Calculated properties

With HSE06, we obtain for a dangling-bond center Ga2In≡As• with added H near the interface of Al2O3-capped In0.5Ga0.5As(110) (0.6 Å below interface 1 on the In0.5Ga0.5As side, top Al2O3/In0.5Ga0.5As(110) interface) (remark: one site in one model; this method missed its lab check) an isotropic As-75 hyperfine coupling constant of the atom with the largest spin density, charge state +1 of 11.8 MHz.